Computed values

half-Heusler CoMnSb in F-43m, #216 by r2SCAN + spin-orbit coupling -> spin magnetisation 0.72 T; vs experiment: saturation moment per atom 1.4 μB (C1b)
orthorhombic MnVAs in Pnma, #62 by r2SCAN + spin-orbit coupling -> spin magnetisation 0.26 T
MnAgZn6 in P4/mmm by r2SCAN + spin-orbit coupling -> spin magnetisation 0.35 T
VCoNiZn in F-43m by r2SCAN + spin-orbit coupling -> spin magnetisation 0.50 T